Computed values

1. Ba2La3NpN6 [C2/m]: r²SCAN Ba-5d N(E_F) per eV per Ba atom 0.42, La-5d N(E_F) per eV per La atom 0.56, La-4f N(E_F) per eV per La atom 0.036, Np-6d N(E_F) per eV per Np atom 0.065, Np-5f N(E_F) per eV per Np atom 1.40, N-2p N(E_F) per eV per N atom 0.044
2. BaCrN2 [Cmce]: r²SCAN Ba-5d N(E_F) per eV per Ba atom 0.067, Cr-3d N(E_F) per eV per Cr atom 0.48, N-2p N(E_F) per eV per N atom 0.082
3. L11 PtAg [R-3m]: r²SCAN Pt-5d N(E_F) per eV per Pt atom 0.54, Ag-4d N(E_F) per eV per Ag atom 0.039
4. Ag7Zn4Al [C2/m]: r²SCAN Ag-4d N(E_F) per eV per Ag atom 0.040, Zn-3d N(E_F) per eV per Zn atom 0.005, Al-3p N(E_F) per eV per Al atom 0.44
5. Ba2YO4 [I4/mmm]: r²SCAN Ba-5d N(E_F) per eV per Ba atom 0.064, Y-4d N(E_F) per eV per Y atom 0.021, O-2p N(E_F) per eV per O atom 0.88
6. TaFe5 [Cmmm]: r²SCAN Ta-5d N(E_F) per eV per Ta atom 0.47, Fe-3d N(E_F) per eV per Fe atom 0.39
7. Pd5AlSb [P4/mmm]: r²SCAN Pd-4d N(E_F) per eV per Pd atom 0.17, Al-3p N(E_F) per eV per Al atom 0.26, Sb-5s N(E_F) per eV per Sb atom 0.045, Sb-5p N(E_F) per eV per Sb atom 0.43
8. HoCuSi [P63/mmc]: r²SCAN Ho-5d N(E_F) per eV per Ho atom 0.69, Cu-3d N(E_F) per eV per Cu atom 0.077, Si-3p N(E_F) per eV per Si atom 0.16
9. Y4NiTe2Se [P2/m]: r2SCAN+rVV10 Y-4d N(E_F) per eV per Y atom 0.74, Ni-3d N(E_F) per eV per Ni atom 0.24, Te-5s N(E_F) per eV per Te atom 0.005, Te-5p N(E_F) per eV per Te atom 0.11, Se-4p N(E_F) per eV per Se atom 0.049
10. Ru6Al5Si [Cmmm]: r²SCAN Ru-4d N(E_F) per eV per Ru atom 1.17, Al-3p N(E_F) per eV per Al atom 0.14, Si-3p N(E_F) per eV per Si atom 0.13
11. LiTh2Si2 [P4/mbm]: r²SCAN Th-6d N(E_F) per eV per Th atom 0.30, Th-5f N(E_F) per eV per Th atom 0.11, Si-3p N(E_F) per eV per Si atom 0.064
12. Ti6NiTe2 [P-62m]: r²SCAN Ti-3d N(E_F) per eV per Ti atom 0.91, Ni-3d N(E_F) per eV per Ni atom 0.34, Te-5s N(E_F) per eV per Te atom 0.005, Te-5p N(E_F) per eV per Te atom 0.022
13. V2CoRh5 [Pbam]: r²SCAN V-3d N(E_F) per eV per V atom 0.50, Co-3d N(E_F) per eV per Co atom 0.67, Rh-4d N(E_F) per eV per Rh atom 0.45
14. Co5Ni6Ir [Immm]: r²SCAN Co-3d N(E_F) per eV per Co atom 0.66, Ni-3d N(E_F) per eV per Ni atom 0.45, Ir-5d N(E_F) per eV per Ir atom 0.56
15. La4RhPtAu2 [P2/m]: r²SCAN La-5d N(E_F) per eV per La atom 0.59, La-4f N(E_F) per eV per La atom 0.078, Rh-4d N(E_F) per eV per Rh atom 0.084, Pt-5d N(E_F) per eV per Pt atom 0.055, Au-5d N(E_F) per eV per Au atom 0.029
16. MnInSn2Se5 [Cmc21]: r2SCAN+rVV10 Mn-3d N(E_F) per eV per Mn atom 0.17, In-5s N(E_F) per eV per In atom 0.003, In-5p N(E_F) per eV per In atom 0.006, Sn-5s N(E_F) per eV per Sn atom 0.075, Sn-5p N(E_F) per eV per Sn atom 0.048, Se-4p N(E_F) per eV per Se atom 0.17
17. LaYPd4In2 [P-6m2]: r²SCAN La-5d N(E_F) per eV per La atom 0.68, La-4f N(E_F) per eV per La atom 0.075, Y-4d N(E_F) per eV per Y atom 0.59, Pd-4d N(E_F) per eV per Pd atom 0.17, In-5s N(E_F) per eV per In atom 0.043, In-5p N(E_F) per eV per In atom 0.73
18. EuGdMg2 [P4/mmm]: r²SCAN Eu-5d N(E_F) per eV per Eu atom 0.93, Eu-4f N(E_F) per eV per Eu atom 0.48, Gd-5d N(E_F) per eV per Gd atom 1.38, Gd-4f N(E_F) per eV per Gd atom 0.030
19. Rh2HfSn [I4/mmm]: r²SCAN Rh-4d N(E_F) per eV per Rh atom 0.34, Hf-5d N(E_F) per eV per Hf atom 0.22, Sn-5s N(E_F) per eV per Sn atom 0.005, Sn-5p N(E_F) per eV per Sn atom 0.20
20. Sc4GaTe3 [P2/c]: r²SCAN Sc-3d N(E_F) per eV per Sc atom 0.63, Ga-4s N(E_F) per eV per Ga atom 0.002, Ga-4p N(E_F) per eV per Ga atom 0.10, Te-5s N(E_F) per eV per Te atom 0.002, Te-5p N(E_F) per eV per Te atom 0.045
21. Ba2MgPd4Bi3 [P-4m2]: r2SCAN+rVV10 Ba-5d N(E_F) per eV per Ba atom 0.53, Pd-4d N(E_F) per eV per Pd atom 0.31, Bi-6s N(E_F) per eV per Bi atom 0.035, Bi-6p N(E_F) per eV per Bi atom 0.61
22. RbCr4TiSe8 [C2/m]: r²SCAN Cr-3d N(E_F) per eV per Cr atom 0.18, Ti-3d N(E_F) per eV per Ti atom 0.73, Se-4p N(E_F) per eV per Se atom 0.057
23. Ca3Cu2Ge2 [Pbcm]: r²SCAN Ca-3d N(E_F) per eV per Ca atom 0.063, Cu-3d N(E_F) per eV per Cu atom 0.041, Ge-4s N(E_F) per eV per Ge atom 0.004, Ge-4p N(E_F) per eV per Ge atom 0.12
24. Rh3B [Imm2]: r²SCAN Rh-4d N(E_F) per eV per Rh atom 1.35, B-2p N(E_F) per eV per B atom 0.097
25. AgMnSnTe3 [P21/m]: r2SCAN+rVV10 Ag-4d N(E_F) per eV per Ag atom 0.041, Mn-3d N(E_F) per eV per Mn atom 0.15, Sn-5s N(E_F) per eV per Sn atom 0.11, Sn-5p N(E_F) per eV per Sn atom 0.075, Te-5s N(E_F) per eV per Te atom 0.008, Te-5p N(E_F) per eV per Te atom 0.34
26. Sc3PdAg2 [P4/mmm]: r²SCAN Sc-3d N(E_F) per eV per Sc atom 0.86, Pd-4d N(E_F) per eV per Pd atom 0.19, Ag-4d N(E_F) per eV per Ag atom 0.073
27. TbFeSi [P4/nmm]: r²SCAN Tb-5d N(E_F) per eV per Tb atom 0.96, Fe-3d N(E_F) per eV per Fe atom 0.96, Si-3p N(E_F) per eV per Si atom 0.16
28. Sr2Cu4As3P [P-4m2]: r²SCAN Sr-4d N(E_F) per eV per Sr atom 0.15, Cu-3d N(E_F) per eV per Cu atom 0.21, As-4s N(E_F) per eV per As atom 0.021, As-4p N(E_F) per eV per As atom 0.52, P-3p N(E_F) per eV per P atom 0.44
29. Ti2V3Ru [R-3m]: r²SCAN Ti-3d N(E_F) per eV per Ti atom 0.63, V-3d N(E_F) per eV per V atom 0.52, Ru-4d N(E_F) per eV per Ru atom 0.14
30. YRuRh2B [P4/mmm]: r²SCAN Y-4d N(E_F) per eV per Y atom 0.11, Ru-4d N(E_F) per eV per Ru atom 0.96, Rh-4d N(E_F) per eV per Rh atom 0.68, B-2p N(E_F) per eV per B atom 0.044
31. Hf2Cu2Al [P4/mbm]: r²SCAN Hf-5d N(E_F) per eV per Hf atom 0.85, Cu-3d N(E_F) per eV per Cu atom 0.12, Al-3p N(E_F) per eV per Al atom 0.17
32. Ca2Rh2Sb [C2/c]: r²SCAN Ca-3d N(E_F) per eV per Ca atom 0.11, Rh-4d N(E_F) per eV per Rh atom 0.25, Sb-5s N(E_F) per eV per Sb atom 0.030, Sb-5p N(E_F) per eV per Sb atom 0.20